Simulation summary

Formula & Space group & Case & Method & Remark & Result \\
\hline
ordered Zn0.25Cd0.75SiAs2 & C2 & - & HSE06 & - & E_form -0.22 eV/atom \\
In3Al2NP4 & Cm & (010) slab, slab thickness = 5.9 Å & r2SCAN+rVV10 & - & γ_surf 1.04 J m-2 \\
Mg2NiO3 & P-3m1 & - & PBEsol+SOC & - & largest local spin magnetic moment μ_spin 1.526 μB; maximum absolute site-resolved orbital moment m_orb 0.136 μB \\
Co2Ni3Si10 & I4/mmm & Al_Si (site 3 of 3), 5% Al substitution & r2SCAN & doubtful & electronic DOS in a window of about ±0.4 eV centered on the Fermi energy 0.197 states/eV per atom \\
NbRh2Pt & P4/mmm & V substituting for Nb, 1 in 8 & r2SCAN+SOC & doubtful: it includes the strain energy of another functional's geometry & ΔE_sub 0.85 eV \\
3R-MoS2 & R3m & I_S (site 2 of 2), 1 out of 32 & HSE06+D3(BJ) & - & theoretical max. energy gap near EF 0.873 eV; theoretical E_gap (HOMO-LUMO) 0.139 eV; total spin moment per cell 1 μB; largest local spin magnetic moment μ_spin 0.319 μB \\
ordered Sr0.25Ca0.75Ag & Pmm2 & neutral V_Sr, simulation box of 32 atoms & r2SCAN & - & electronic DOS in a window of about ±0.4 eV centered on the Fermi energy 0.522 states/eV per atom \\
Y2AgCu4Ga3 & P-4m2 & neutral Ga vacancy (5-fold site), 30-atom cell & PBEsol & - & electronic DOS in a window of about ±0.4 eV centered on the Fermi energy 0.544 states/eV per atom \\
CuSn2 & Fm-3m & (111) slab, slab thickness = 14.8 Å & PET-OMat-S (machine-learned potential) & - & γ_surf 0.45 J m-2 \\
VNiGa & P-6m2 & (11-20) slab, slab thickness = 10.1 Å & PBEsol & - & work function φ 4.81 eV \\
Sc4CoPd2Zn & R-3m & - & mBEEF & - & electronic DOS in a window of about ±0.2 eV centered on the Fermi energy 0.572 states/eV per atom \\
Ir4CuGa3 & I4/mmm & (100) slab, slab thickness = 8.5 Å & HISS & - & work function φ 5.08 eV \\